Calculated properties

Crystal  Symmetry  Theory  Remark  Result  experiment
ditantalum silicide  I4/mcm, #140  the RPA on formation and cohesion (on r²SCAN's orbitals)  -  formation energy in the random phase approximation -0.55 eV atom⁻¹; atomisation energy per atom within the random phase approximation (RPA) 7.42 eV atom⁻¹  formation enthalpy = -125.5 kJ/mol, or -0.43364 eV/atom (298 K)
Ge1 In1 Te3  P-31m, #162  r²SCAN+rVV10  -  formation energy per atom -0.3 eV atom⁻¹  -
F1 Li4 O4 V1  Cc, #9  HSE06 hybrid DFT  -  average effective mass of the heavier carrier (HSE06) 10.36 m0  -
CdClF  P4/nmm  r²SCAN+rVV10  -  bulk elastic modulus 47 GPa  -
Bi1 Li5 S4  P2/m, #10  r²SCAN+D4  -  crystallographic density D_x 3.45 g/cc; ΔE vs. competing phases 30 meV per atom  -
C3 Nb1 Ti5  C2/m, #12  r²SCAN+rVV10  -  elastic shear modulus 120 GPa; Young's modulus 302 GPa  -
Cu1 Sb2 Tb1  P4/nmm, #129  r2SCAN meta-GGA  -  elastic shear modulus 30 GPa; Young's modulus 81 GPa  -
sarcopside ferrous phosphate  P2₁/c, #14  r²SCAN+U  -  lowest optical phonon frequency 79 cm^-1  -
As1 Sb2 Se2  C2/m, #12  r²SCAN+rVV10  -  V/N 27 A^3/atom  -
TlSrCl3  Pnma  HSE06 hybrid DFT  -  computed smallest direct band-gap energy E_g,dir 5.22 eV; computed SOC-corrected band gap 4.90 eV  -
YMoN3  Pna21  DD-r²SCANH with spin-orbit coupling  -  offset of the lowest direct gap above the band gap computed with DD-r²SCANH 0.09 eV  -
RbSrNb2O6  P4/mmm  r2SCAN meta-GGA  -  V/N 13 A^3/atom  -
rock salt aluminum nitride  -  r2SCAN meta-GGA  -  net magnetization 0.0 Bohr magnetons per atom  -
O1 Sm3 Zn1  Cmcm, #63  linear response in r²SCAN  -  λ_e-ph 0.55  -
Ag2 Cd1 Se3 Si1 Te1 (101) surface  P1, #1  r2SCAN meta-GGA  -  surface energy per unit area 0.3 J/m2  -
Cu1 K1 S3 Zr1  Cmcm, #63  r²SCAN+rVV10  -  V/N 21 A^3/atom  -
SrSe3  Pc  r²SCAN+rVV10  -  formation energy per atom -1.1 eV atom⁻¹  -
As1 Bi1 Mg2 O6  Cmcm, #63  r²SCAN with independent particles and HSE06's gap, at long wavelengths  -  zero-frequency birefringence at the independent-particle level 0.071; static refractive index in the independent-particle approximation 1.86  -
As2 Gd2 Pd1  P6₃/mmc, #194  r2SCAN meta-GGA  -  crystallographic density D_x 8.37 g/cc; ΔE vs. competing phases 9 meV per atom; cohesive energy 5.03 eV atom⁻¹; total density of states (TDOS) at E_F 0.23 per eV per atom  -
Au10 Ba1 Pb1  Pmmm, #47  Meep, on r²SCAN  -  wire-grid extinction ratio (ER) at λ = 365 nm 21.1 dB; wire-grid polarizer transmittance at 365 nm 64 %  -
Hg1 Li2 Si1 Te4  I-42m, #121  r2SCAN meta-GGA  -  net magnetization 0.0 Bohr magnetons per atom  -
Ca1 Hf4 O12 Sr3  Pm, #6  Boltzmann equation in r²SCAN  -  coherence fraction κ_C/(κ_P + κ_C) at 300 K from r2SCAN BTE calculations 15.62 %; κ_L,max/κ_L,min at 300 K (r2SCAN, BTE) 1.05; smallest eigenvalue of the κ_L tensor at 300 K (r2SCAN-BTE) 3.81 W/m·K; ⟨Γ/ω⟩ (phonon BTE, r2SCAN, 300 K) 2.70 %; average κ_L at 300 K (BTE, r2SCAN) 3.88 W/m·K; average lattice thermal conductivity at 300 K for a grain size of 20 nm (r2SCAN) 2.16 W/m·K  -
Cu3 Ir1 Mg2 (21-31) surface  R-3m, #166  r2SCAN meta-GGA  -  surface energy per unit area 1.6 J/m2  -
Ag1 Ga2 Sc3 (11-21) surface  P-3m1, #164  r2SCAN meta-GGA  -  surface energy per unit area 1.4 J/m2  -
Al1 Bi4 In3  P-43m, #215  r²SCAN+rVV10  -  crystallographic density D_x 6.91 g/cc; ΔE vs. competing phases 11 meV per atom; cohesive energy 2.75 eV atom⁻¹; total density of states (TDOS) at E_F 0.01 per eV per atom  -
Ta1 Zn3  Pm-3m, #221  r2SCAN meta-GGA  -  formation energy per atom -0.1 eV atom⁻¹  -
Ba6 Fe4 O15 Y2  P2/c, #13  Boltzmann equation in r²SCAN+U  without scattering by spins  average lattice thermal conductivity at 300 K from the Boltzmann transport equation with r2SCAN+U 1.43 W/m·K  -
orthorhombic lanthanum indate  Pnma, #62  the Bethe-Salpeter equation for an X-ray absorption spectrum (on r²SCAN's bands)  at one of O's 2 sites  σ_abs at the first O K-edge XAS peak (BSE) 1.94 Mb  -
Na2 O6 Si2 Zn1  Fdd2, #43  HSE06, without spin-orbit coupling  -  computed bandgap of the photodiode absorber 5.80 eV  -
K1 O6 Sb1 W1  Ima2, #46  r2SCAN meta-GGA  -  phonon thermal conductivity κ_ph in the direction where it is highest, from the Boltzmann equation with r2SCAN at 300 K 2.67 W/m·K  -
Cd4 Se1 Te3  Pmm2, #25  perturbation theory (r²SCAN)  -  high-frequency dielectric constant ε_∞ used in the AMSET calculation 7.3  -
NaCa4B3N6  Im-3m  r2SCAN meta-GGA  -  elastic shear modulus 51 GPa; Young's modulus 130 GPa  -